Simulation summary

Te2SeO7 (space group Pmn21, No. 31) / r2SCAN+rVV10 / isochoric specific heat at 298 K 0.419 J/(g K)
LiNd2OsO6 (space group P21/c), at 600 K / DFT-r2SCAN / frequency below which heat is carried (50%) 52 cm-1 / frequency below which heat is carried (90%) 138 cm-1